| Crystal | Symmetry | measured | Theory | Result |
|---|---|---|---|---|
| linarite (PbCu(SO4)(OH)2) | - | density 5.3 g/cm³ (linarite) | r²SCAN+rVV10 | distance to the convex hull 10 meV atom⁻¹; E_coh 4.24 eV per atom; density 5.44 g/cm^3; formation energy per atom including spin-orbit coupling -1.292 eV per atom |
| tetragonal Sr2AgCuSe2F2 | #115 | - | r²SCAN | r²SCAN energy gap without spin-orbit interaction 1.53 eV |
| CaRh2GaP | I4mm | - | r²SCAN | n(Rh 4d) per atom summed over filled states 8.4; centre of gravity of the occupied Rh 4d states with respect to the Fermi energy -3.12 eV; n(Ga 4s) per atom summed over filled states 1.3; centre of gravity of the occupied Ga 4s states with respect to the Fermi energy -6.76 eV; n(Ga 4p) per atom summed over filled states 2.3; centre of gravity of the occupied Ga 4p states with respect to the Fermi energy -3.27 eV |
| tetragonal Ta2VSi2 | #127 | - | r²SCAN | absolute value of the spin moment μS at the V site (SOC included) 0.85 μB; total spin mag. moment incl. SO coupling 0.84 μB per formula unit |
| monoclinic Zr2Rh3Cu4 | #12 | - | r²SCAN | formation enthalpy -0.40 eV per atom |
| NaCu3O2 | Ibam | - | r²SCAN | n(Cu 3d) per atom summed over filled states 9.6; DOS-weighted average of E − E_VBM over occupied Cu 3d states -2.12 eV; n(O 2p) per atom summed over filled states 5.2; DOS-weighted average of E − E_VBM over occupied O 2p states -5.06 eV |
| monoclinic RbMgTiBr6 | #15 | - | r²SCAN+U+rVV10 | electron effective mass for density of states calculations 8.4 mₑ; conduction-band effective DOS at 300 K 6.1e+20 per cm³; CB1–CB2 separation within the CBM spin channel 0.00 eV; energy of the opposite-spin conduction band minimum above the CBM 0.67 eV; hole eff. mass 7.0 mₑ; DOS effective mass m*_DOS (holes) 5.9 mₑ |
| orthorhombic CaFe3O5 | #63 | - | r²SCAN+U shifted to the HSE06 gap | static refractive index n(0) 2.31; high-frequency dielectric constant 5.32; RI at 589 nm 2.55; long-wavelength birefringence 0.070; birefringence Δn at 589 nm 0.336; photon energy hν at the 1 per micron onset of direct absorption 1.93 eV |
| tetragonal YZnSn2 | #129 | - | r²SCAN | product of resistivity and electron mean free path along the least favourable axis 23.6 ×10⁻¹⁶ Ω m² |
| tetragonal LaAu2AlSn | #129 | - | r²SCAN | computed Eg (with SOC) 0.00 eV |
| tetragonal TiV4Mo3 | #123 | - | r²SCAN | n(Ti 3d) per atom summed over filled states 2.9; centre of gravity of the occupied Ti 3d states with respect to the Fermi energy -1.47 eV; n(V 3d) per atom summed over filled states 3.9; centre of gravity of the occupied V 3d states with respect to the Fermi energy -1.51 eV; n(Mo 4d) per atom summed over filled states 5.4; centre of gravity of the occupied Mo 4d states with respect to the Fermi energy -2.11 eV |
| rhombohedral V4Cr | #166 | - | r²SCAN | real part of the relative permittivity at 633 nm 2.6; imaginary part of the dielectric function at 633 nm 23 |